First-principles data

| crystal | space group | case | theory | remark | ⟨v<sub>F</sub>⟩ [×10⁵ m/s] |
|---|---|---|---|---|---|
| Ru<sub>3</sub>Y<sub>2</sub>Ge<sub>5</sub> | No. 72 | r2SCAN structure, axes c < a < b | hybrid DFT (HSE06) | this method found a gap on its coarse mesh, which may be false | 4.62 |
| PtLi<sub>2</sub>Sb | No. 216 | r2SCAN structure | DFT (PBEsol) | - | 8.66 |
| Al<sub>7</sub>Ag<sub>2</sub>Ca<sub>3</sub> | No. 166 | r2SCAN structure | DFT (PBEsol) | - | 6.93 |
| BiAuCa | No. 186 | r2SCAN structure | hybrid DFT (HSE06) | without dispersion, so weakly bound layers or chains may lie too far apart; its Fermi surface is small, so slight doping could change this greatly | 6.56 |
| AuYGe | No. 186 | r2SCAN structure | DFT (PBEsol) | - | 3.72 |
| TaN | P-62m | r2SCAN structure | hybrid DFT (HSE06) | - | 8.84 |
| Hf3Ir5B2 | P4/mbm | r2SCAN structure | DFT (PBEsol) | - | 7.09 |
| C15 LaOs2 | Fd-3m | r2SCAN structure | r2SCAN + spin-orbit coupling | - | 3.17 |